According to HSE06//r2SCAN+rVV10, a single Mn adatom on Si(111), with one F on each top Si atom (remark: the same calculation in r2SCAN+rVV10 missed its lab check on barriers; the program warned about an electronic state; functionals disagree on its spin; an idealized termination) has a hopping diffusion barrier in the easiest direction of 0.125 eV.
At the r2SCAN + T-matrix level, interstitial H in wurtzite gallium nitride (P6₃mc, No. 186) (charge +1) (remark: not checked against measurements; the defect's scattering is probably a little low; a charged defect's resonance can depend on the cell's size; rough, as an atom is too loosely held to be harmonic) shows a lowest resonant phonon-scattering frequency (sharp or broad, from the scattering phase shifts) of 2.8 THz.
According to HISS, a substitutional As impurity at the Zr site in monoclinic zirconia (net spin 1 μB at charge -2 and 0 μB at charge -3) (remark: one charge is never the lowest (negative U); the same atoms are lower as another defect; a lower electronic state was found; such values missed their lab check) has a relaxation energy (charge -2, from the geometry of charge -3) of 1.28 eV, a Huang Rhys factor (charge -2, from the geometry of charge -3) of 39, an effective phonon energy (charge -2, along the -2/-3 configuration coordinate) of 28 meV, a relaxation energy (charge -3, from the geometry of charge -2) of 1.20 eV, a Huang Rhys factor (charge -3, from the geometry of charge -2) of 33 and an effective phonon energy (charge -3, along the -2/-3 configuration coordinate) of 32 meV.
At the RPBE//r2SCAN+rVV10 level, the etch step (*Ge)2(*GeH)Ge(OH) + H2O(g) → (*Ge)(*GeH)Ge(OH)2 + *GeH (H2O breaking the Ge-Ge back bond) on (2×1)-reconstructed Ge(100) surface with each dimer atom capped by a single H (1.28 nm² cell) (remark: r2SCAN+rVV10 missed its lab check on barriers) shows an activation barrier (from the adsorbed state) of 1.71 eV, a transition-state energy (relative to the separated reactants) of 1.63 eV and a reverse barrier of 0.74 eV.
At the LAK + Landauer transport level, N in fcc Rh (at the Σ5 (001) twist GB) (interstitial, 2.77 solute atoms per nm²) (remark: the same calculation in r2SCAN missed its lab check on pure metals' clean boundaries; may not be converged) shows a specific resistance added to the clean boundary's of 0.019 fΩ m² and a specific resistance of 0.394 fΩ m².
At the optB86b-vdW level, a bilayer of α-In2Se3-type Ga2Te3 (fourfold side down) in AbBcA CaAbC stacking (sites lettered from the bottom, anions in capitals) (remark: not checked against measurements; rough, as the gap is nearly or fully closed; a layer's own planes slip at some shifts, so it may keep its form only by symmetry; sensitive to the choice of valence shells) shows an energy relative to AbBcA BcCaB stacking of 17.04 meV per unit cell and an interlayer spacing between the facing atomic planes of 3.302 Å.
According to HSE06 hybrid DFT, a substitutional Be impurity at the Al site neighboring a substitutional Sc impurity at the Al site in wurtzite aluminum nitride (charge +1, spin 1, about C1 symmetry, nucleus: Al with 4 N at 1.87 to 1.90 Å, 1.89 Å from the atom with the most spin) has a quadrupole coupling eQVzz/h of ²⁷Al of 5.00 MHz, a field-gradient asymmetry η of 0.30, a net spin on the atom (in its Voronoi cell) of -0.002 electrons, a net s spin on the atom (in its PAW sphere) of -0.003 electrons, a net p spin on the atom (in its PAW sphere) of -0.005 electrons and a net d spin on the atom (in its PAW sphere) of 0.004 electrons.
At the r2SCAN+rVV10 on rescaled r2SCAN geometries level, interstitial Br in tungsten carbide (P6̄m2, No. 187) (Br takes a site of C and pushes that atom out, under 1 bar of Br2, if no compound forms) (remark: not checked against measurements; the small cell strains the interstitial, raising its energy) shows a log10 of the solubility in Br atoms per host atom (100 °C) of -149.7, a log10 of the solubility in Br atoms per host atom (400 °C) of -85.1 and a log10 of the solubility in Br atoms per host atom (800 °C) of -55.1.
According to rev-vdW-DF2, Cl_ad on the Si-terminated NiSi₂(111) slab already bearing 3.5 N(CH₃)₂ adsorbates per nm² (1.15 nm² cell) has a shortest bond from adsorbate Cl to surface Si of 2.15 Å.
At the r2SCAN+rVV10 level, initially clean Ag(111) after adsorption of 10.4 F atoms per nm² (0.86 nm² cell) (remark: a rebuilt layer, which a real surface needn't reach; from a provisional projection) shows a mean F-Ag ICOHP (added F bonded to 3 Ag) of -0.86 eV and a mean F-Ag bond order ICOBI (added F bonded to 3 Ag) of 0.12.
At the DD-r2SCAN + one-dimensional multiphonon theory with HSE06 coupling level, a substitutional Li impurity at the Zn site neighboring a substitutional N impurity at the O site in IGZO (P2/m, No. 10) (with its cations ordered, on the O site with 2 Ga + 2 Zn neighbours at a mean 2.03 Å, net spin 2 μB at charge +2 and 1 μB at charge +1, in a metastable form at charge +2) (remark: one charge is never the lowest (negative U); such values missed their lab check badly, and real capture can be far faster) shows a direct multiphonon capture cross-section at 300 K (hole capture at charge +1) of 3.5e-18 cm².
According to r2SCAN meta-GGA, an In atom (bonded to 5 O; 3.00 Å from the defect) at interstitial H (charge -1; as H on metal; nearest metals Ga at 1.6 Å, Ga at 2.9 Å, In at 3.0 Å, Zn at 3.5 Å and Ga at 3.5 Å) in In-Ga-Zn oxide (amorphous, 3:2:1 metal atomic ratio) (remark: not checked against measurements; a learned potential made the glass; usually not the lowest form at this charge; without the cell's charged background, about 0.2 eV higher per unit of positive charge; with the core hole its sign may differ) has an initial-state In 1s binding-energy shift (relative to its element's mean in the defect-free film) of -0.16 eV and an initial-state In 1s binding-energy shift (relative to the same atom without the defect) of 0.01 eV.
According to PBEsol (partly with r2SCAN force constants) + T-matrix and Boltzmann transport, a substitutional W impurity at the In site in wurtzite indium nitride (P6₃mc, No. 186) (charge +3, no free-carrier scattering, 1e20 defects/cm³) (remark: the same calculation in r2SCAN missed its lab check on dopants that give free carriers; the defect's scattering is probably a little low; from a small supercell, whose images affect the defect strongly; the host's gap nearly or wholly closes in this functional) has a mean phonon-defect scattering rate from the force-constant change alone (0.5 THz) of 0.023 ns⁻¹, a mean phonon-defect scattering rate from the force-constant change alone (1 THz) of 0.40 ns⁻¹, a mean phonon-defect scattering rate from the force-constant change alone (1.5 THz) of 2.5 ns⁻¹, a mean phonon-defect scattering rate from the force-constant change alone (2 THz) of 11 ns⁻¹, a mean phonon-defect scattering rate from the force-constant change alone (3 THz) of 62 ns⁻¹ and a mean phonon-defect scattering rate from the force-constant change alone (4 THz) of 80 ns⁻¹.
At the binary-encounter-Bethe (BEB) theory on G0W0 levels//ωB97X-D3(BJ) level, gaseous Zn(nPr) (name: propylzinc) (remark: not checked against measurements) shows a total electron-impact ionization cross section at 8 eV of 0.178 Å², a total electron-impact ionization cross section at 10 eV of 0.571 Å², a total electron-impact ionization cross section at 12 eV of 1.13 Å², a total electron-impact ionization cross section at 15 eV of 2.54 Å², a total electron-impact ionization cross section at 20 eV of 5.17 Å² and a total electron-impact ionization cross section at 30 eV of 8.90 Å².
At the r2SCAN+rVV10 level, the reaction Si-H + H2S → Si-SH + H2 of one molecule with one Si-H bond in amorphous H₁₂Si₁₀₈ (a-Si:H, 10 at.% H) (at one 1.5 Å bond picked as typical, with the attacked Si bonded to 1 H and 3 Si, and the leaving H to 1 Si, with the molecule beside it, before it reacts) (remark: a learned potential made the glass; other bonds change too) shows a distance from the attacked Si to the leaving H of 1.50 Å, a distance from the attacked Si to the molecule's S of 5.81 Å, a distance from the molecule's S to the transferred H of 1.36 Å and a distance from the leaving H to the transferred H of 4.59 Å.
At the rev-vdW-DF2 level, atomic N adsorbed on Ru(0001) precovered with 2.5 acac per nm² (1.59 nm² cell, acac: acetylacetonate) (remark: this method missed its lab check on clean surfaces) shows a formation energy (against NH3(g) and H2(g)) of -0.21 eV.
According to rev-vdW-DF2//r2SCAN+rVV10, the ligand transfer F* + Sn(CH3)4 → CH3* + SnF(CH3)3, which hands CH3 to a top Zn atom (originally bonded to 4 F and 1 O) on fluorinated wz-ZnO(101̄0), 11.9 F nm⁻² (1.34 nm² cell) (remark: r2SCAN+rVV10 missed its lab check on barriers; a more strongly bound state lies off this path; the surface is metastable, as it has a lower form) has an overall barrier (largest rise from any state to a later one, desorption included) of 0.79 eV.
At the r2SCAN meta-GGA level, an N vacancy near the interface of SiO2 on Si3N4 (model 2) (0.0 Å into the amorphous Si3N4 from interface 1) (remark: one site in one model; shallow levels aren't counted; its rebonding leaves an atom further out short of a bond) shows a stable charge with the Fermi level at the VBM of amorphous Si3N4 of 1 e and a stable charge with the Fermi level at the CBM of amorphous Si3N4 of -1 e.
At the HSE06 hybrid DFT level, a substitutional Ca impurity at the Hf site neighboring an O vacancy in monoclinic hafnium oxide (charge +1, spin 1/2, on the O site with 3 Hf at a mean 2.08 Å, about C1 symmetry, nucleus: O with 3 Hf at 2.04 to 2.19 Å, 2.54 Å from the atom with the most spin) (remark: this charge is never the stable one) shows a net p spin on the atom (in its PAW sphere) of 0.082 electrons.
According to DD-PBE0 on HSE06 geometries, a substitutional C impurity at the O site neighboring interstitial Cu in alpha-alumina (charge +1, spin 1, about C1 symmetry, nucleus: O with 4 Al at 1.92 to 2.07 Å and 1 Cu at 2.10 Å, 2.8 Å from the atom with the most spin) has an isotropic ¹⁷O hyperfine coupling a of -20.6 MHz, an axial ¹⁷O hyperfine coupling b (A∥ = a + 2b) of -4.83 MHz, a quadrupole coupling eQVzz/h of ¹⁷O of 1.81 MHz and a net spin on the atom (in its Voronoi cell) of 0.055 electrons.
At the ωB97M-V/SMD//B3LYP-D4 level, the first intermediate in the aqueous cleavage of the Si-H bond of Si(SiH3)2F-H (a cluster model of silicon) by water (helped by H3PO4) (3 further explicit waters, etchant at 1 mol/L, associative path; at this point: adduct) shows a Si-H Wiberg bond order (bond to the leaving group) of 0.81, an intrinsic atomic orbital charge on the central Si of 0.75 e, an intrinsic atomic orbital charge on the leaving H of -0.25 e and a Si-O Wiberg bond order (new bond) of 0.52.
According to r2SCAN meta-GGA, an H atom (neighbours In at 1.71 Å (which has 3 O); nearest O at 2.25 and 2.52 Å) at interstitial H (charge -1; as H on metal; nearest metals In at 1.7 Å, In at 2.5 Å, In at 3.1 Å, In at 3.3 Å and In at 3.4 Å) in indium zinc oxide (amorphous, 5 In per 1 Zn) (remark: such values missed their lab check, which had only other elements; a learned potential made the glass; usually not the lowest form at this charge; includes a lasting rearrangement of the glass) has a quadrupole coupling C_Q of ²H of 0.072 MHz and a field-gradient asymmetry η of 0.04.
According to r2SCAN+rVV10, wurtzite BeO alloyed with Zn at 16.7% of the cation sites (stress-free, one quasi-random Be40Zn8O48 cell, uniform polarization reversal through the layered hexagonal structure) has a volume per cation site (at the transition state) of 17.20 Å³, a c/a ratio (at the transition state) of 1.834 and a calculated band gap (at the transition state) of 4.60 eV.
At the DFT-LDA level, perovskite (SrZrO₃)_8 containing 1 Zr-site Nb and 1 O-site N (lowest arrangement found, stress-free, space group P1, pseudocubic axes a ≤ b ≤ c) (remark: not checked against measurements; the cell is polar, so this may be a frozen ferroelectric's response; includes local shifts around the defects) shows an ionic polarization from formal charges of 4.2 μC/cm².